When tetragonal TaAgPtZn [I-4m2] (constrained to the TaRhPtZn lattice) is calculated with HSE06 hybrid DFT (remark: without LO-TO splitting), the highest phonon wavenumber at q = 0 (without LO–TO splitting) is 215 cm⁻¹.

When rhombohedral In3GaSe2S2 [R3m] (+3% axial strain along [11-20] at fixed cross-section) is calculated with PET-OMat-S+D3(BJ) (machine-learned potential) (remark: without LO-TO splitting), the highest phonon wavenumber at q = 0 (without LO–TO splitting) is 275 cm⁻¹.

We ran DD-r2SCANH on monoclinic CsI2 [C2/m] ((100) plane strained biaxially by -2%) and found that its computed band gap Eg is 3.13 eV.

When tetragonal indium(III) phosphide (InP) [I4/m] (at 1 GPa) is calculated with GGA-PBEsol, the dilatation ΔV/V is -1.929 %.

We ran DFT-LDA on K3Cu3P2 [R-3m] and found that its ΔHf is -0.34 eV/atom.

We ran PBEsol+DMFT on Co3Ge [Pm-3m] and found that its largest long-lived d-shell local moment in the paramagnetic state is 0.697 Bohr magnetons, its largest unscreened (instantaneous) d-shell local moment is 1.554 Bohr magnetons and its quasiparticle mass renormalisation is 2.232.

When Hf2Mn3Ir [R-3m] (-1% biaxial strain in the (11-20) plane) is calculated with r2SCAN meta-GGA (remark: not the ground state), the lowest optical-branch frequency at the BZ center (negative for an imaginary mode) is 101.6 cm⁻¹.

We ran DFT-LDA on AgZnVO4 [I-4] (+1.6% biaxial strain in the (100) plane) and found that its average volume per atom is 14.5 Å3/atom.